{"formula": "orthorhombic CsNb3O8", "sg": "Pmmn", "xc": "HSE06", "calculated smallest direct band-gap energy E_g,dir [eV]": 4.44, "calculated E_gap with SO coupling [eV]": 4.15, "crystal density [g/cm^3]": 4.43, "energy above the lowest-energy combination of other phases [meV per atom]": -16}